Simulation summary

Crystal & Space group & System & Functional & Remark & Result \\
\hline
Cd$_5$MgSTe$_5$ & No. 156 & - & PET-OMat-S (machine-learned potential) & - & volume 34 Å³/atom \\
RbSnGaF$_6$ & No. 1 & - & r2SCAN meta-GGA & doubtful & mean electron mass 0.94 m_e \\
MgCd4Hg3S8 & P3m1 & - & PET-MAD-S 1.6+D3(BJ) (machine-learned potential) & without LO-TO splitting & top optical phonon 360 cm-1 \\
PbSn$_2$ZnS$_4$ & No. 8 & +3% biaxial strain in the (100) plane & HSE06 hybrid DFT & - & volume 27 Å³/atom \\
RbCsIn2Se4 & P-6m2 & on the lattice of RbCsSc2Se4 & vdW-DF3-opt2 & - & calculated smallest direct gap 1.242 eV \\
CuAgB$_2$S$_2$Se$_2$ & No. 5 & - & r2SCAN+D4 & - & calculated band gap 1.9 eV \\
Mg5S4Te & I-4m2 & - & HSE06 hybrid DFT & - & mean electron mass 0.28 m_e \\
ZnN$_6$ & No. 5 & -1.6% biaxial strain in the (001) plane & r2SCAN+D3(BJ)-ATM & - & mean electronic relative permittivity 2.976; long-wavelength refractive index (mean over directions) 1.725 \\
Pd$_4$AuSn & No. 5 & - & GGA-PBEsol & - & density of states within about 0.4 eV of the Fermi level 0.540 states/eV per atom; shear modulus (Hill average) 46.03 GPa; Young's modulus (Hill average) 127.3 GPa; highest zone-centre vibration of the computed cell 194.2 cm⁻¹; Poisson's ratio (Hill average) 0.382; longitudinal speed of sound in a polycrystal 4.307 km/s \\
ordered Sc$_2$In$_{0.5}$Al$_{0.5}$ & No. 187 & +4.5% shear strain between [0001] and [1-100] & r2SCAN meta-GGA & - & lowest optical phonon at the zone centre (negative if imaginary) 80.21 cm⁻¹ \\
HfZr3Ga4 & Cm & - & GGA-PBEsol & - & elastic Debye temperature 379.1 K \\
AlB2 & P6/mmm & +2.4% uniaxial strain along [11-20], other dimensions held & HSE06 hybrid DFT & - & lowest optical phonon at the zone centre (negative if imaginary) 269.7 cm⁻¹ \\
MgZn$_2$O$_3$ & No. 164 & - & GGA-PBEsol & - & energy relative to the Imm2 structure 27.32 meV/atom \\
K2NaSb & F-43m & - & MS2 & - & calculated smallest direct gap 1.218 eV \\
Ba2CuO3 & Immm & - & HSE06 hybrid DFT & - & volume 17 Å³/atom \\
Ta2GaC & R-3m & - & r2SCAN meta-GGA & - & phonon-limited resistivity at 300 K 32 μΩ cm \\